r2SCAN+U gives orthorhombic CuMg14NiO16 in Pmmm, No. 47 a Mg–O nearest-neighbor distance of 2.03 angstrom, a Cu–O nearest-neighbor distance of 2.04 angstrom and a Ni–O nearest-neighbor distance of 2.07 angstrom.

r2SCAN gives orthorhombic Mg6NiPd5 in Cmmm, No. 65 a real part of the relative permittivity at 633 nm of -10 and an optical dielectric constant (imaginary part, 633 nm) of 12.

r2SCAN predicts that Ba2AcSbO6 in R-3 has an avg. Bader vol. (Ba) of 24.2 Å3, an avg. Bader vol. (Ac) of 20.5 Å3, an avg. Bader vol. (Sb) of 9.0 Å3 and an avg. Bader vol. (O) of 15.0 Å3.

r2SCAN+rVV10 gives triclinic C9H9N3O4 in P-1, No. 2 an average volume per atom of 9.5 A^3/atom.